LAK on r2SCAN geometries predicts that an O atom (neighbours Ga at 1.84 Å (which has 4 O), In at 2.08 Å (5 O), In at 2.19 Å (5 O); 2.13 Å from the defect) at an O vacancy (charge +2; the missing O was bonded to 2 In and 1 Ga; nearest metals Ga at 2.0 Å, In at 2.3 Å, In at 2.6 Å, Ga at 2.9 Å and Ga at 3.7 Å) in amorphous In-Ga oxide (In:Ga = 2:1) (remark: such values missed their lab check; a learned potential made the glass) has an electric quadrupole coupling constant C_Q of the O-17 nucleus of 5.75 MHz and an asymmetry ηQ of the quadrupole coupling tensor of 0.07.
r2SCAN+rVV10 gives the band of the antisymmetric deformation of CH3 bonded to Si (6 modes per cell) at the reacting site before the step O-SiMe3* + MgCp2 → O-Mg(C5H5)* + Si(C5H5)Me3 (earlier: SiMe3(NMe2) binds at O-H and loses NMe2 as HNMe2) on alpha-cristobalite SiO2 (101) surface carrying 4.9 × 10¹⁴ single silanols/cm² (A_cell = 1.6 nm²) (remark: such values missed their lab check in r2SCAN+rVV10) a harmonic wavenumber of the lowest mode in the band of 1434 cm⁻¹, a harmonic vibrational frequency of the band's highest mode of 1465 cm⁻¹, a harmonic vibrational frequency for an electric field normal to the surface of 1460 cm⁻¹ and a harmonic vibrational wavenumber for polarisation in the surface plane of 1449 cm⁻¹.
RPBE//rev-vdW-DF2 predicts that the reaction Ti(C6H6)2* → Ti(cyclo[CCHCHCHCHCH])(C6H6)* + H* on Si/Ti-terminated Ti5Si3(0001) (remark: the program warned about an electronic state) has an ETS − EIS, with the adsorbed reactant as initial state of 0.33 eV and a TS energy vs. gas-phase reactant of -0.17 eV.
optB88-vdW//rev-vdW-DF2 predicts that the reaction RuCl4* → RuCl3* + Cl* on Ru(0001) precovered with 4.9 C2H5 per nm² (1.02 nm² cell) (remark: the same calculation in rev-vdW-DF2 missed its lab check on clean surfaces' barriers; the layer has a lower arrangement that the search missed; the barrier may be too high, as the path starts above the reactants' lowest state; the layer rearranges into a higher form than its reference, and a lower one may exist; the search may have missed a lower arrangement of the layer; any barrier to entering the layer is left out) has a TS energy vs. gas-phase reactant of -3.33 eV.
r2SCAN+rVV10 predicts that the reaction La-O + HCl → La-Cl + H-O of one molecule with one La-O bond in non-crystalline La2O3 (reaction product at a typical 2.46 Å bond, attacked La 7-fold coordinated by O, leaving O bound to 4 La at 104°, 106° and 135° to the bond) (remark: a learned potential made the glass; other bonds change too; the molecule falls apart with no barrier; the attacked bond doesn't fully break) has a Bader charge on La at the site of attack of 2.10 e, an atoms-in-molecules (AIM) net charge of the leaving oxygen of -1.33 e, a Bader charge of the chlorine from the molecule of -0.78 e and a Bader charge q(H) of the transferred atom of 0.55 e.
r2SCAN ΔSCF on r2SCAN+rVV10 geometries predicts that a surface Al atom (bonded to 3 N, and to O of the adsorbate; 1.8 Å below the adsorbate-free surface's top heavy atom; one of 2 alike) beside intact adsorbed MoO2Cl2 on AlN(0001) with 3/4 ML of F (1 ML = one per top-layer Al atom) (areal coverage of 1.00 per square nanometer) (remark: its lab check passed, but had no case like this; the slab has an unscreened polarization field; the slab's own field lowers the top's lines by roughly 0.55 eV against the substrate's; its calibration, in a metal, may not carry over; a bond of the surface opens) has an EB(Al 2p3/2) (adsorbate-free surface E_vac = 0, calibrated to one experimental line) of 80.22 eV.
DD-r2SCAN predicts that Fe on Hf's site in HfZrO4 (space group Pc) (net spin 6 μB at charge 0 and 5 μB at charge -1) (remark: the same atoms are lower as another defect; the spin is unsure) has a ΔQ (0/-1) of 3.06 amu^½ Å and a maximum displacement of any atom between the q = 0 and q = -1 geometries of 0.21 Å.
r2SCAN gives As substituting for Si paired with vanadium substituting for Si in 4H-SiC (global-minimum configuration found for each charge state) (remark: the pair may not be bound; not checked against measurements) a charge-state transition level (1+/2+) referenced to the VBM of 0.48 eV, a pressure dependence of the (+2/+1) level above EV, d(ET − EV)/dP of 8 meV/GPa and a rate of change with pressure of EC − ET for the (+2/+1) level of -6 meV/GPa.
PBEsol + defect scattering theory predicts that the F–vacancy complex (F(i)–v(Al)) in CuAl2 (space group I4/mcm) (remark: not checked against measurements) has a direction-averaged residual resistivity per atomic percent in the dilute limit of 11.1 μΩ cm per at.%.
HSE06 gives Tc on Ti's site in rutile TiO2 (space group P42/mnm) (net spin 3 μB at charge -2 and 4 μB at charge -3) (remark: depends on the cell's size; the host also self-traps holes; from an extrapolated curve; such barriers missed their lab check, and real ones can be far lower) a Marcus hole-capture barrier, q = -3 of 2.02 eV.
LAK on r2SCAN geometries predicts that an O atom (bonded to 1 In and 3 Zn; to 1 In and 2 Zn without the defect; 2.55 Å from the defect) at an O vacancy holding one H (charge -1; as H on metal; the missing O was bonded to 1 In, 1 Ga and 2 Zn; nearest metals Zn at 1.5 Å, Ga at 1.7 Å, Zn at 2.0 Å, In at 2.6 Å and Ga at 3.5 Å) in amorphous phase of In-Ga-Zn-O with 1:3:6 cation stoichiometry (remark: such values missed their lab check; a learned potential made the glass; metals trap two of the electrons, and in HSE06 such forms are almost never as stable as charge +1) has an electric quadrupole coupling constant C_Q of the O-17 nucleus of 4.20 MHz.
HSE06+D3(BJ)//r2SCAN+rVV10 predicts that a 4-atom Sb cluster on hydroxylated monoclinic HfO2(-111), with 2.3 terminal OH and 2.3 bridging OH per nm² (unreacted with the surface) (remark: the same calculation in r2SCAN+rVV10 missed its lab check; the flat form isn't level) has a heaped or upright form energy, taken relative to the flat-lying form of -0.85 eV.
r2SCAN ΔSCF on r2SCAN+rVV10 geometries predicts that a C atom (bonded to 3 H and N; C-N 1.43 Å) of intact adsorbed W(NtBu)2(NMe2)2 on clean (001)-oriented C54 TiSi2 surface (areal coverage of 0.64 per square nanometer) (remark: not checked against measurements; the thin slab distorts; the surface is metastable, as it has a lower form; partly dissociated, with a bond stretched by over 18%; a bond of the surface opens) has a core-level C 1s binding-energy shift (relative to C bonded to 3 H and N in gaseous W(NtBu)2(NMe2)2, after adding the adsorbate-free surface's work function) of -1.53 eV, an initial-state part of the C 1s shift (relative to C bonded to 3 H and N in gaseous W(NtBu)2(NMe2)2, after adding the adsorbate-free surface's work function) of 0.74 eV and a final-state (screening) part of the C 1s shift (relative to C bonded to 3 H and N in gaseous W(NtBu)2(NMe2)2, after adding the adsorbate-free surface's work function) of -2.27 eV.
PBEsol ΔSCF on r2SCAN+rVV10 geometries gives a C atom (in C5H7O2; bonded to H and 2 C) of reacted acetylacetone (enol) (split into C5H7O2 (on In) and H (on O)) on fluorinated (111) surface of cubic bixbyite In2O3 with 3.4 bridging F atoms per nm² (areal coverage of 0.56 per square nanometer) (remark: not checked against measurements; other products may be lower) a C 1s core-electron binding energy shift (ΔCEBE) from the C whose bonded neighbours are H and 2 C in gas-phase H(acac) of -0.62 eV.
r2SCAN predicts that an O atom (bonded to 3 Ga; 3.22 Å from the defect) at an O vacancy holding one H (charge -1; as H on metal; the missing O was bonded to 3 Ga; nearest metals Ga at 1.7 Å, Ga at 1.7 Å, Ga at 2.0 Å, Ga at 3.3 Å and Ga at 3.3 Å) in amorphous Ga2O3 (a-Ga2O3) (remark: not checked against measurements; a learned potential made the glass; metals trap two of the electrons; without the cell's charged background, about 0.2 eV higher per unit of positive charge; with the core hole its sign may differ) has an initial-state contribution to the O 1s binding energy shift from the average over O atoms in the defect-free film of -0.29 eV and an initial-state O 1s core-level binding energy shift relative to the same atom in the defect-free structure of -0.06 eV.
r2SCAN+rVV10 predicts that initially bare Al(100), after adsorbing 18.9 N per nm² (1.27 nm² cell) (remark: a rebuilt layer, which a real surface needn't reach; this method missed its lab check on level shifts) has a Φ of 3.19 eV and a work function change upon surface modification of -1.23 eV.
rev-vdW-DF2 gives the band of the Si-H stretch of SiH bonded to three Si (one mode per cell) at the reacting site before the step Si-H* + SiPh(OMe)3 → Si-SiPh(OMe)2* + MeOH on Si(100)-(2×1):H with one H bonded to each Si of every dimer (A_cell = 1.2 nm²) a wave number (harmonic) of 2081 cm⁻¹.
RPBE predicts that one adsorbed Ti atom on an Mo(211) substrate (remark: the same calculation in r2SCAN+rVV10 missed its lab check on barriers) has an Ed (hopping, easiest direction) of 0.396 eV, an activation energy for adatom hopping in the second easiest direction of 2.047 eV and a surface exchange barrier of 1.243 eV.
transition-state theory with Eckart tunneling on PW6B95-D3(BJ)//ωB97X-D3(BJ) gives the gas-phase protolysis TaH3Cp2 + N2H4 → TaH3(NH2NH)Cp + CpH (remark: the same calculation in ωB97M-V missed its lab check on rates) a common logarithm of the high-pressure limiting rate coefficient in cm³ molecule⁻¹ s⁻¹ at 100 °C of -34.0, a common logarithm of the high-pressure limiting rate coefficient in cm³ molecule⁻¹ s⁻¹ at 200 °C of -29.9, a common logarithm of the high-pressure limiting rate coefficient in cm³ molecule⁻¹ s⁻¹ at 300 °C of -27.2 and a common logarithm of the high-pressure limiting rate coefficient in cm³ molecule⁻¹ s⁻¹ at 400 °C of -25.2.
r2SCAN predicts that N replacing O near the interface of an amorphous SiO2 layer on amorphous InGaZnO4 (1.3 Å into the amorphous InGaZnO4 from interface 1, at a site bonded to 1 Ga + 2 In, Fermi level at the VBM of amorphous InGaZnO4, against N2 molecules and O2 molecules) (remark: one site in one model; includes a wider rearrangement of the stack; not converged with the cell's size; not checked against measurements) has a formation energy (q = +3) of 2.31 eV and a formation energy (q = +2) of 3.17 eV.
HISS predicts that interstitial Si near the interface of Si4O5N2 on Si(001) (1.6 Å into the Si from interface 1, bonded to 5 Si at charge +2, bonded to 4 Si at charge -1) (remark: one site in one model; the defect moves or rebonds away from this site; its depth differs with its charge; the same calculation in HSE06 missed its lab check) has a defect effective U parameter centered on charge state +1 of 0.43 eV.
PBEsol gives C at an interstitial site in zinc-blende BP (space group F-43m) (zero net charge) (remark: from a small supercell, whose images affect the defect strongly; the force constants are rough) an on-site force constant of C along the softest direction of 2.5 eV/Å², an on-site IFC of C (intermediate axis) of 41.8 eV/Å² and an on-site spring constant k_max of carbon in the direction of greatest stiffness of 45.5 eV/Å².
B3LYP-D4/C-PCM predicts that the third intermediate in the aqueous cleavage of the Si-Ge bond of SiF3-Ge(SiH3)3 (a cluster model of SiGe) by HF2⁻ (3 further explicit waters, etchant at 1 mol/L, associative path; at this point: with the bond broken and a new group on the center) has a Si–Ge distance to the leaving group of 4.461 Å.
LAK on r2SCAN geometries predicts that zinc-blende SiC (3C, F-43m) with 3.12% Be substitution on the Si sublattice (1.5×10²¹ dopants/cm³) (periodic impurity array (q = 0), undoped r2SCAN latt. params., site sym. 3m, w/o SOC) (remark: not checked against measurements; another form is close in energy, and other methods may prefer it) has a hole Fermi energy Ev − EF of the undoped host at equal hole density in the rigid-band approximation of 0.163 eV and a g(EF) of the undoped host in the rigid-band model at equal hole concentration of 1.3e+22 per eV per cm³.
RPBE predicts that Sn diffusion along the coincidence interface of Cu(111) with bcc Ta(110) (matched at 14:10 surface cells, rotated by 10.2°, Ta strained by 3.1% and -2.7%) (remark: the same calculation in r2SCAN missed its lab check; an idealized interface) has a relative energy of substitutional Sn, referenced to the most stable Sn state there of 0.00 eV and an energy of the Sn_Cu–V_Cu pair relative to the most stable Sn state there of 0.34 eV.
PBEsol gives Mn grain-boundary diffusion in fcc Ir along the Σ5 (310)[001] symmetric tilt boundary (remark: the same calculation in r2SCAN missed its lab check; may depend on the cell's width) a total activation energy for diffusion along [001] of 1.93 eV, a change in diffusion activation energy from bulk to boundary (direction of lowest activation energy) of -2.61 eV and a difference between grain-boundary and bulk activation energies plus segregation energy (lowest-barrier direction) of -2.53 eV.
LAK on r2SCAN geometries gives SiGe (space group F-43m) doped with 7.3×10²⁰ cm⁻³ S occupying 3.12% of the Si sublattice (neutral dopants periodically arranged in the ordered alloy, cell fixed to the undoped r2SCAN one, site point group -43m, spin-orbit interaction omitted) (remark: not checked against measurements; another form is close in energy, and other methods may prefer it; its carriers are neither clearly free nor bound; the conduction band edge is ill-defined) a shift of the lowest split CBM level upon doping of -0.328 eV, a spectral weight of the lowest level formed by splitting of the conduction band edge Ec of 32 %, a shift of the second-lowest split CBM level upon doping of -0.027 eV, a spectral weight of the second-lowest sublevel of the split CBM of 29 %, a dopant-induced energy shift of the third-lowest level arising from conduction-band-edge splitting of 0.171 eV and a spectral weight of the third-lowest level of the split bottom of the conduction band of 37 %.
TASK predicts that extra O atom at an interstitial site near the amorphous HfO2/amorphous InGaZnO4 interface (in a-HfO2, 3.8 Å from interface 1, bonded to 3 Hf when q = +2 and to 1 Ga + 2 Hf + 1 In when q = -2) (remark: one site in one model; shallow levels aren't counted; a charge that is stable in HSE06 wasn't tried in r2SCAN; the defect moves or rebonds away from this site; its depth differs with its charge) has a stable charge state at the a-InGaZnO4 VBM of 2 e and an equilibrium charge state at EF = EC in a-InGaZnO4 of -2 e.
HSE06 gives the C–vacancy complex (C(Al)–v(Al)) in alpha-Al2O3 (space group R-3c) (global-minimum configuration found for each charge state) (remark: the spin is unsure; the supercell may bias an open shell's anisotropy; not checked against measurements) a lowest principal value of the force dipole tensor at defect charge q = 0 (positive when it dilates the crystal) of 1.6 eV, an intermediate eigenvalue of the elastic dipole tensor in charge state 0 (positive for lattice expansion) of 4.3 eV and a largest principal value of the elastic dipole tensor in charge state 0 (positive for lattice expansion) of 19.2 eV.
HSE06 ΔSCF on r2SCAN+rVV10 geometries gives a surface Zr atom (bonded to 6 O, and to N of the adsorbate; 1.5 Å below the adsorbate-free surface's top heavy atom) beside the adsorbed product of the step O-Zr(NMe2)3* → O-Zr(NMe2)(NMeCH2)* + HNMe2 (earlier: Zr(NMe2)4 binds at O-H and loses NMe2 as HNMe2) on surface-hydroxylated m-ZrO2(-111) (4.5 OH_br/nm²) (areal coverage of 0.75 per square nanometer) (remark: its lab check passed, but had no case like this; its calibration, in a metal, may not carry over; the product may have lower forms; less sure for a transition metal in a compound) an EB(Zr 3d5/2) (adsorbate-free surface E_vac = 0, calibrated to one experimental line) of 186.07 eV.
PW6B95-D3(BJ)//ωB97X-D3(BJ) predicts that the reactant complex (RC) for the ligand-exchange reaction BBr2CH3 + Al(CH3)3 → BBr(CH3)2 + Al(CH3)2Br in the gas phase (in the singlet electronic state) (remark: not checked against measurements) has a relative enthalpy ΔH at 298 K (isolated reactants taken as zero) of -35.9 kJ/mol.
HSE06 on r2SCAN+rVV10 geometries predicts that a 5-layer stack of InSe in AbbA BccB AbbA CaaC AbbA stacking (stacking notation starts at the bottom, capitals mark anions) (remark: not checked against measurements) has a CBM at Γ vs. vacuum (top surface) of -4.451 eV, a contribution of layer 1 from the bottom to the conduction band minimum of 14 %, a contribution of layer 2 from the bottom to the conduction band minimum of 25 %, a contribution of layer 3 from the bottom to the conduction band minimum of 27 %, a contribution of layer 4 from the bottom to the conduction band minimum of 21 % and a contribution of layer 5 from the bottom to the conduction band minimum of 12 %.